full-Heusler AlCo<sub>2</sub>Fe, uniaxial strain ε = -1.2% along [001] by EAM (force field) → volume 12 A^3/atom